First-principles data

Within r2SCAN shifted to the HSE06 gap, Cs4Zn3F10 in Cmce is found to have a zero-frequency electronic refractive index of 1.52, a high-frequency relative permittivity of 2.30, a RI at 589 nm of 1.52, a Δn(λ → ∞) of 0.002, an optical anisotropy Δn (589 nm) of 0.002 and a ν_d of 86.